DFT results

single-silanol-terminated (101) surface of α-cristobalite SiO$_2$ with a hydroxyl density of 4.9 nm⁻², etch step (*O)3Si(CH3) + HCl(g) → (*O)2SiCl(CH3) + *OH (HCl breaking the Si-O back bond), 1.63 nm² cell by transition-state theory on HSE06-D3(BJ)//r²SCAN+rVV10 (remark: r2SCAN+rVV10 missed its lab check on barriers) -> decadic logarithm of the barrier-crossing frequency per vacant site in s⁻¹ from the gas at 1 Torr and 25 °C -22.2, decadic logarithm of the barrier-crossing frequency per vacant site in s⁻¹ from the gas at 1 Torr and 250 °C -11.7, decadic logarithm of the barrier-crossing frequency per vacant site in s⁻¹ from the gas at 1 Torr and 600 °C -6.1, common logarithm of the rate coefficient in s⁻¹ for crossing the barrier from the adsorbed state at 25 °C -19.8, common logarithm of the rate coefficient in s⁻¹ for crossing the barrier from the adsorbed state at 250 °C -6.3, common logarithm of the rate coefficient in s⁻¹ for crossing the barrier from the adsorbed state at 600 °C 0.9